[HSE06 on r²SCAN geometries] Si (silicon) (No. 227), substitutional In on the Si site at the interstitial-type Frank partial dislocation, Burgers vector 1/3⟨111⟩, line along ⟨110⟩, fault plane (111), core structure: 5/7 ring, with every atom fourfold, one defect per 15.4 Å of line (remark: not checked against measurements): thermodynamically stable defect charge state at the core, midgap Fermi level = -1 e, thermodynamically stable defect charge state in bulk, midgap Fermi level = -1 e, charge transition level ε(+1/-1) at the dislocation core, relative to the bulk VBM = 0.55 eV, charge transition level ε(0/-1) in the bulk, relative to the VBM = 0.13 eV